Simulation summary

We ran r²SCAN on a neutral iron vacancy (V(Fe)) in W2FeB2 in P4/mbm, No. 127 (Fe-rich regime) and found that its E_f is 1.80 eV.